Calculated properties

Sb [Pm-3m], started as Pm-3m | rev-vdW-DF2 | energy difference ΔE with respect to the R-3m phase: 0.00 meV/atom
GaP | GGA-PBEsol | energy difference ΔE with respect to the R-3m phase: -128.2 meV/atom
BiNaS2 [I4_1/amd] | GGA-PBE | energy difference ΔE with respect to the R-3m phase: 25.01 meV/atom
rock-salt CSi | r2SCAN+rVV10 (remark: doubtful: it includes the strain energy of another functional's geometry) | energy difference ΔE with respect to the R-3m phase: -57.47 meV/atom
Mg3ZnO4 [P4/mmm] | revPBE (remark: doubtful: it includes the strain energy of another functional's geometry) | energy difference ΔE with respect to the R-3m phase: -1.34 meV/atom
tetragonal CaSi2 | PET-MAD-S 1.6 (machine-learned potential) | energy difference ΔE with respect to the R-3m phase: 11.41 meV/atom
MgO [F-43m] | MACE-MPA-0 (machine-learned potential) | energy difference ΔE with respect to the R-3m phase: 38.70 meV/atom
HfO4Zr [Cmmm] | vdW-DF-cx (remark: doubtful: it includes the strain energy of another functional's geometry) | energy difference ΔE with respect to the R-3m phase: 17.52 meV/atom
HfO4Sn [I4_1/a] | GGA-PBEsol | energy difference ΔE with respect to the R-3m phase: -79.86 meV/atom
SiSn [Pm-3m] | GGA-PBEsol (remark: doubtful: it includes the strain energy of another functional's geometry) | energy difference ΔE with respect to the R-3m phase: 151.3 meV/atom
CdCl2 [P-4m2] | GGA-PBE (remark: doubtful: it includes the strain energy of another functional's geometry) | energy difference ΔE with respect to the R-3m phase: 49.21 meV/atom
HO2Sc [P2_1/m] | r2SCAN+D3(BJ) | energy difference ΔE with respect to the R-3m phase: -37.34 meV/atom
AgBiS2 [R-3m], initial space group P-3m1 | PET-OMat-S (machine-learned potential) | energy difference ΔE with respect to the R-3m phase: 0.00 meV/atom
CaGe2 [P6_3mc] | PBE+D3 (remark: doubtful: it includes the strain energy of another functional's geometry) | energy difference ΔE with respect to the R-3m phase: 1.03 meV/atom
PbC [P-6m2] | r²SCAN (remark: doubtful: it includes the strain energy of another functional's geometry) | energy difference ΔE with respect to the R-3m phase: 1044 meV/atom
Ag [Im-3m] | PET-OMat-S (machine-learned potential) | energy difference ΔE with respect to the R-3m phase: 21.70 meV/atom